Compound, Symmetry, System, Method, Result, measured
Ga2Al3As3Sb2, Cm, -, PBEsol, a 7.184 Å; unit cell dimension b 4.152 Å; c 17.09 Å, -
monoclinic ordered Ge2.5Si0.5N4, Pm, -, PBE, a 8.039 Å; unit cell dimension b 3.081 Å; c 8.055 Å, -
cubic Ta, Im-3m, -, PBEsol, a 3.280 Å, "a = 3.3 Å (bcc, bulk)"
rhombohedral ordered CdSe0.5Te0.5, R3m, "Bi atom occupying a Se lattice site (Bi_Se), 1 in 7", PBEsol, a 4.494 Å; c 21.75 Å; mean dopant–neighbour distance over the 4 closest atoms 2.847 Å; change in cell volume per atom 1.753 %, -